Simulation summary

According to RPBE//rev-vdW-DF2, the surface reaction H2O_ads → OH_ads + H_ads on Mo(110) with 15.2 × 10¹⁴ cm⁻² of preadsorbed O (supercell area of 1.12 nm²) (remark: the barrier may be too high, as the path starts above the reactants' lowest state; the surface itself rearranges; the layer rearranges into a higher form than its reference, and a lower one may exist) has an apparent activation energy relative to the gas-phase reactant of 3.60 eV and a ΔETS relative to the clean surface (gas-phase reference for both) of 3.35 eV.
At the r2SCAN+rVV10//rev-vdW-DF2 level, the reaction Ru(EtCp)(dmpd)* → Ru(dmpd)* + (EtCp)* on Ru(0001) precovered with 3.8 NH per nm² (1.59 nm² cell, dmpd: 2,4-dimethylpentadienyl) (remark: the same calculation in rev-vdW-DF2 missed its lab check on clean surfaces' barriers; any barrier to entering the layer is left out; the saddle is mainly another motion than the bond's breaking) shows an apparent activation energy relative to the gas-phase reactant of -0.03 eV.
At the rev-vdW-DF2 level, the reaction Rh(acac)(cod)* → Rh(CH3C(O)CHC(CH2)O)(cod)* + H* on Rh(111) precovered with 2.5 CH3 per nm² (1.57 nm² cell, acac: acetylacetonate, cod: 1,5-cyclooctadiene) (remark: this method missed its lab check on clean surfaces' barriers; the search may have missed a lower arrangement of the layer; any barrier to entering the layer is left out) shows an apparent activation energy relative to the gas-phase reactant of -2.02 eV.
At the RPBE//rev-vdW-DF2 level, the reaction H2* → 2 H* on Si-terminated tetragonal MoSi2(112) precovered with 16.9 Si per nm² (supercell area of 1.24 nm²) (remark: the layer has a lower arrangement that the search missed; the surface itself rearranges; counts from the reactant's rearranged layer) shows an apparent activation energy relative to the gas-phase reactant of 0.81 eV and a ΔETS relative to the clean surface (gas-phase reference for both) of 0.00 eV.